Calculated properties

## Sc4Fe2NiBe (R-3m)
r2SCAN results
mean atomic volume: 16.5 Å³ per atom